underdense amorphous InGaZnO4 of density 5.24 g/cm³, O atom (neighbours Ga at 1.84 Å (which has 3 O), Zn at 1.99 Å (4 O), In at 2.06 Å (6 O); 3.07 Å from the defect) at an O vacancy holding one H (charge 0; as H on metal; the missing O was bonded to 1 Ga and 2 Zn; nearest metals Ga at 1.8 Å, Zn at 1.9 Å, Zn at 2.1 Å, Zn at 2.8 Å and Zn at 3.8 Å) by HSE06 on r2SCAN geometries (remark: a learned potential made the glass; it may ionize in a larger cell; this form is never the stable one in HSE06) => s-channel spin population in the atom's projector augmented-wave sphere 0.008 electrons, p spin population ρ_p inside the atom's PAW sphere 0.094 electrons
a-Ga-Zn-O (cation ratio Ga:Zn = 1:2), Zn atom (neighbours O at 1.94, 1.95, 2.01 and 2.09 Å; nearest metal Zn at 2.85 Å; 4.9 Å from the defect) at an O vacancy (charge +1; the missing O was bonded to 1 Ga and 2 Zn; nearest metals Ga at 1.9 Å, Zn at 2.2 Å, Zn at 2.3 Å, Zn at 3.3 Å and Zn at 3.4 Å) by HSE06 on r2SCAN geometries (remark: a learned potential made the glass; this form is never the stable one in HSE06) => s-channel spin population in the atom's projector augmented-wave sphere 0.003 electrons, p spin population ρ_p inside the atom's PAW sphere 0.003 electrons, d-orbital spin population in the atom's PAW sphere 0.001 electrons
a-In–Ga–Zn–O with cation ratio In:Ga:Zn = 1:2:1, Ga atom (neighbours O at 1.90, 1.94, 1.96, 1.99 and 2.09 Å; nearest metal In at 2.87 Å; 3.3 Å from the defect) at interstitial H (charge 0; as H on metal; nearest metals Zn at 1.7 Å, Ga at 2.5 Å, Ga at 2.8 Å, Ga at 2.9 Å and In at 2.9 Å) by HSE06 on r2SCAN geometries (remark: a learned potential made the glass; this form is never the stable one in HSE06) => s-channel spin population in the atom's projector augmented-wave sphere -0.001 electrons, p spin population ρ_p inside the atom's PAW sphere -0.001 electrons, d-orbital spin population in the atom's PAW sphere 0.001 electrons
a-In-Ga-O (cation ratio In:Ga = 1:1), In atom (neighbours O at 2.14, 2.15, 2.16, 2.18, 2.18 and 2.24 Å; nearest metal Ga at 3.04 Å; 4.72 Å from the defect) at an O vacancy (charge +1; the missing O was bonded to 2 In and 1 Ga; nearest metals Ga at 1.7 Å, In at 1.9 Å, In at 2.7 Å, Ga at 3.1 Å and Ga at 3.2 Å) by HSE06 on r2SCAN geometries (remark: a learned potential made the glass; this form is never the stable one in HSE06) => s-channel spin population in the atom's projector augmented-wave sphere 0.002 electrons, p spin population ρ_p inside the atom's PAW sphere 0.002 electrons, d-orbital spin population in the atom's PAW sphere 0.001 electrons
a-In-Zn-O (cation ratio In:Zn = 1:3), In atom (neighbours O at 2.07, 2.11, 2.12, 2.17 and 2.17 Å; nearest metal Zn at 2.95 Å; 3.2 Å from the defect) at interstitial H (charge 0; as H on metal; nearest metals Zn at 1.9 Å, Zn at 2.2 Å, Zn at 2.7 Å, Zn at 2.7 Å and Zn at 2.9 Å) by LAK on r2SCAN geometries (remark: a learned potential made the glass; this form is never the stable one in HSE06) => s-channel spin population in the atom's projector augmented-wave sphere -0.001 electrons, p spin population ρ_p inside the atom's PAW sphere -0.001 electrons, d-orbital spin population in the atom's PAW sphere 0.000 electrons
a-In–Ga–Zn–O with cation ratio In:Ga:Zn = 3:1:1, In atom (neighbours O at 2.10, 2.18, 2.20 and 2.21 Å; nearest metal In at 3.09 Å; 1.87 Å from the defect) with the most spin in its sphere at an O vacancy (charge +1; the missing O was bonded to 3 In; nearest metals In at 1.9 Å, In at 2.1 Å, In at 2.7 Å, Zn at 3.2 Å and In at 3.6 Å) by HSE06 on r2SCAN geometries (remark: a learned potential made the glass; this form is never the stable one in HSE06) => s-channel spin population in the atom's projector augmented-wave sphere 0.082 electrons, p spin population ρ_p inside the atom's PAW sphere 0.074 electrons, d-orbital spin population in the atom's PAW sphere 0.008 electrons
a-In–Ga–Zn–O with cation ratio In:Ga:Zn = 2:1:2, In atom (neighbours O at 2.05, 2.16, 2.16, 2.18 and 2.39 Å; nearest metal Zn at 3.05 Å; 2.12 Å from the defect) at an O vacancy (charge +1; the missing O was bonded to 2 In and 1 Ga; nearest metals In at 1.7 Å, In at 2.1 Å, Ga at 2.1 Å, Ga at 3.2 Å and Zn at 3.4 Å) by LAK on r2SCAN geometries (remark: a learned potential made the glass; it may ionize in a larger cell; this form is never the stable one in HSE06) => s-channel spin population in the atom's projector augmented-wave sphere 0.027 electrons, p spin population ρ_p inside the atom's PAW sphere 0.031 electrons, d-orbital spin population in the atom's PAW sphere 0.012 electrons
a-Ga2O3, Ga atom (neighbours O at 1.83, 1.91, 1.97, 1.98 and 1.98 Å; nearest metal Ga at 2.72 Å; 4.62 Å from the defect) at an O vacancy (charge +1; the missing O was bonded to 3 Ga; nearest metals Ga at 1.7 Å, Ga at 2.1 Å, Ga at 2.4 Å, Ga at 2.6 Å and Ga at 3.3 Å) by HSE06 on r2SCAN geometries (remark: a learned potential made the glass; this form is never the stable one in HSE06) => s-channel spin population in the atom's projector augmented-wave sphere 0.002 electrons, p spin population ρ_p inside the atom's PAW sphere 0.002 electrons, d-orbital spin population in the atom's PAW sphere 0.001 electrons